First-principles data

## Ti5OsAs2 (I4/mcm)
DFT (PBE) results
E_f: -0.66 eV per atom

## PbLa2CuO6 (P2_1/c)
r2SCAN meta-GGA results
E_f: -2.29 eV per atom

## Fe2(NH2)F5 (C2)
r2SCAN+U results
crystallographic density Dx: 3.49 g/cc
energy relative to competing phases: 86 meV/atom

## CsCoBr3 (P6_3/mmc)
DFT (PBE) results
volume: 32.8 A^3/atom

## LiYSi (P-62m)
DFT (PBE) results
crystallographic density Dx: 3.42 g/cc
energy relative to competing phases: -49 meV/atom
cohesive energy: 4.07 eV per atom
DOS at EF: 0.08 per eV per atom

## rock-salt PbSe (Fm-3m)
r2SCAN+rVV10 results
E_f: -0.67 eV per atom
expt.: formation enthalpy = -102.9 kJ/mol (298 K)

## (H3O)2NaAl3F12 (P6_3/mmc)
r2SCAN+rVV10 results
volume: 10.3 A^3/atom

## Hg2O (Pccn)
the learned potential PET-MAD, at its own relaxed structure and not DFT's results
volume of the structure optimised with an ML potential alone: 21.55 A^3/atom
formation energy after relaxation with a machine-learned potential only: -0.241 eV per atom
MLIP hull distance at the MLIP-optimized geometry: 29 meV/atom

## ThTe (Pm-3m)
r2SCAN meta-GGA results
E_f: -1.24 eV per atom

## PdCl2 (R-3m)
r2SCAN+rVV10 results
E_f: -0.64 eV per atom
expt.: PdCl2 (phase not stated): formation enthalpy = -40.5 kcal/mol (298 K)

## MgBeI4 (I41/a)
r2SCAN+rVV10 results
crystallographic density Dx: 4.18 g/cc
energy relative to competing phases: 53 meV/atom
cohesive energy: 2.80 eV per atom

## NaAg2F3 (R-3m)
DD-RSH-CAM with spin-orbit coupling results
calculated difference between the lowest direct and fundamental band gaps (E_dir − Eg) in DD-RSH-CAM: 0.44 eV

## Sc3CNF2 (P2_1/m)
HSE06 hybrid DFT results
calculated band-gap energy: 1.26 eV

## Ba(OH)2 (Cm)
r2SCAN+rVV10 results
E_f: -1.91 eV per atom
expt.: Ba(OH)2 (phase not stated): formation enthalpy = -944.7 kJ/mol, or -1.958 eV/atom (298 K)

## MnMoN2 (Pbcm)
r2SCAN meta-GGA results
crystallographic density Dx: 7.39 g/cc
cohesive energy: 5.24 eV per atom

## ordered WI1.5Br1.5 (P-62m)
r2SCAN+U+rVV10 results
crystallographic density Dx: 5.97 g/cc